LiPtAl2 (Fm-3m) by WC (remark: without LO-TO splitting) → highest-frequency Γ mode without LO–TO splitting 429 1/cm
Ba2SrTi3O9 (P-3m1) by MACE-MPA-0 (machine-learned potential) (remark: without LO-TO splitting) → highest-frequency Γ mode without LO–TO splitting 743 1/cm